- AlAs (110) (F-43m)/TiNiSn (110) (F-43m) interface: r²SCAN+rVV10 separation work 2.62 J/m^2, shortest distance across the interface 2.33 Å, interface dipole 0.10 eV
- Cr3Mo/a-HfO2: r²SCAN with HSE06 band edges (remark: a learned potential made the glass; doubtful) p-type SBH 3.957 eV
- ZrRh3 (100) (Pm-3m)/AgInTe2 (001) (I-42d) interface: r²SCAN+rVV10 shortest distance across the interface 2.55 Å, interface dipole -0.65 eV
- BeTe (110) (F-43m) covered by ZnSnAs2 (110) (I-42d): r²SCAN+rVV10 (remark: not checked against measurements) valence band discontinuity ΔE_v (positive if higher in ZnSnAs2) 0.28 eV, conduction band discontinuity ΔE_c (positive if higher in ZnSnAs2) -1.48 eV
- a-CaHfO3 on Si: r2SCAN (remark: a learned potential made the glass; this method failed its lab check) insulator density 5.965 g/cm^3, relative permittivity of the insulating film at optical frequencies 3.475
- CuAu(101) on LiF(001) (rock salt structure): r²SCAN+rVV10 interface distance d_int 2.94 Å
- Fe4N (110) (Pm-3m)/La2Hf2O7 (110) (Fd-3m) interface: r²SCAN+rVV10 (remark: this method failed a lab check: work of separation) separation work 1.47 J/m^2
- Fe replacing Al, Ga or In at the interface of In0.5Al0.5As grown on (001) In0.5Ga0.5As, 1.44×10¹⁴ per cm²: HSE06 dopant energy at the interface relative to that in bulk In0.5Ga0.5As 0.01 eV, dopant energy at the interface relative to that in bulk In0.5Al0.5As -0.05 eV, partition energy in In0.5Al0.5As relative to In0.5Ga0.5As 0.05 eV, change in band lineup (In0.5Al0.5As minus In0.5Ga0.5As) 0.00 eV